{"compound": "TaWCSi", "space_group": "No. 12", "system": "biaxial ε_∥ = -1.2%, (001) plane", "method": "GGA-PBEsol", "electronic density of states near the Fermi level (within about 0.2 eV) [states/eV per atom]": 0.390, "E(ε) − E(0) [meV atom⁻¹]": 6.169, "average in-plane stress (tensile positive) [GPa]": -6.454}